Simulation summary

When Ti₄AlTe₈ (space group F4̄3m) is calculated with r2SCAN+rVV10, the formation energy from the elements is -0.79 eV per atom.
We ran r2SCAN on epsilon-V₄Ag₂O₁₁ (space group C2/m) and found that its formation energy from the elements is -2.12 eV per atom.
When LiV2(PO4)(P2O7) (space group C2) is calculated with r2SCAN+U, the formation energy from the elements is -2.54 eV per atom.
When InNi₂La₂ (space group P4/mbm) is calculated with r2SCAN, the formation energy from the elements is -0.44 eV per atom.
We ran r2SCAN+rVV10 on C13H9IN2O2 (space group P-1) and found that its formation energy from the elements is 0.03 eV per atom.
We ran r2SCAN+rVV10 on La₄PTe₃ (space group I4/mmm) and found that its formation energy from the elements is -1.83 eV per atom.
We ran r2SCAN+rVV10 on InCl₂ (space group Pnna) and found that its formation energy from the elements is -1.26 eV per atom. As measured, InCl2 (phase not stated) has a formation enthalpy of -363.4 kJ/mol (298 K).
We ran r2SCAN on SnGaPdSr (space group R3m) and found that its formation energy from the elements is -0.68 eV per atom.